First-principles data

Q: What does DFT (r2SCAN) give for tetragonal CoGaHf₄ (space group I422)?
A: The Curie transition temperature is 126 K, the magnetic transition temperature (MFA) is 196 K, the paramagnetic Curie–Weiss temperature is 196 K, the spin-wave bandwidth is 333 meV, the spin-wave stiffness coefficient is 619 meV Å² and the micromagnetic exchange constant is 1.2 pJ/m.

Q: What does DFT (r2SCAN) give for monoclinic Ga₂Ni₃Pt₄ (space group C2/m)?
A: The Curie transition temperature is 111 K.

Task: estimate the r2SCAN+U result for monoclinic Eu₂FKO₁₀Si₄ (space group P2₁/c).
Answer: Curie transition temperature 2.7 K, magnetic transition temperature (MFA) 7.2 K, paramagnetic Curie–Weiss temperature 7.2 K and spin-wave bandwidth 0.98 meV

Task: estimate the DFT (r2SCAN) result for Sr2RhHfO6 (space group Fm-3m).
Answer: Curie transition temperature 227 K, magnetic transition temperature (MFA) 314 K, paramagnetic Curie–Weiss temperature 314 K, spin-wave stiffness coefficient 528 meV Å² and micromagnetic exchange constant 1.6 pJ/m

Q: What does DFT (r2SCAN) give for hexagonal GaLa₆Sn₂ (space group P6̄2m)?
A: The Curie transition temperature is 491 K, the magnetic transition temperature (MFA) is 688 K, the paramagnetic Curie–Weiss temperature is 674 K and the spin-wave bandwidth is 726 meV.

Q: What does DFT (r2SCAN) give for cubic Co₆TeY₁₂ (space group Im3̄)?
A: The Curie transition temperature is 164 K and the spin-wave bandwidth is 314 meV.

Q: What does DFT (r2SCAN) give for YBiCr2O6 (space group R3)?
A: The Curie transition temperature is 95 K, the magnetic transition temperature (MFA) is 141 K, the paramagnetic Curie–Weiss temperature is -149 K and the spin-wave bandwidth is 26 meV.

Q: What does DFT (r2SCAN) give for monoclinic Se₄Ti₂Zr (space group C2/m)?
A: The Curie transition temperature is 177 K.

Task: estimate the DFT (r2SCAN) result for YZrFe4Si4 (space group P4/mmm).
Answer: Curie transition temperature 940 K

Task: estimate the DFT (r2SCAN) result for tetragonal Fe₄Ti₃Zr (space group P4/mmm).
Answer: Curie transition temperature 1140 K, magnetic transition temperature (MFA) 1380 K, paramagnetic Curie–Weiss temperature 1380 K and spin-wave bandwidth 612 meV

Task: estimate the DFT (r2SCAN) result for rhombohedral Co₃Hf₂Zn (space group R3̄m).
Answer: Curie transition temperature 366 K and spin-wave bandwidth 670 meV

Task: estimate the DFT (r2SCAN) result for orthorhombic MgPd₂Y₆ (space group Immm).
Answer: Curie transition temperature 3.4 K, magnetic transition temperature (MFA) 4.2 K, paramagnetic Curie–Weiss temperature 4.1 K and spin-wave bandwidth 41 meV

Task: estimate the DFT (r2SCAN) result for tetragonal La₄Sn₃Zr (space group I4/mcm).
Answer: Curie transition temperature 120 K, magnetic transition temperature (MFA) 347 K, paramagnetic Curie–Weiss temperature 347 K, spin-wave bandwidth 241 meV, spin-wave stiffness coefficient 204 meV Å² and micromagnetic exchange constant 0.79 pJ/m

Q: What does r2SCAN+U give for EuC2O2N2 (space group R3c)?
A: The Curie transition temperature is 3.7 K, the magnetic transition temperature (MFA) is 5.1 K, the paramagnetic Curie–Weiss temperature is 5.1 K, the spin-wave bandwidth is 0.56 meV, the spin-wave stiffness coefficient is 1.3 meV Å² and the micromagnetic exchange constant is 0.04 pJ/m.

Q: What does DFT (r2SCAN) give for tetragonal CrCuTi₂ (space group P4/mmm)?
A: The Curie transition temperature is 730 K, the magnetic transition temperature (MFA) is 1060 K, the paramagnetic Curie–Weiss temperature is 1060 K and the spin-wave bandwidth is 439 meV.

Task: estimate the DFT (r2SCAN) result for trigonal C₂Cr₃Ga₂Ta (space group P3m1).
Answer: Curie transition temperature 386 K, magnetic transition temperature (MFA) 895 K, paramagnetic Curie–Weiss temperature -207 K and spin-wave bandwidth 473 meV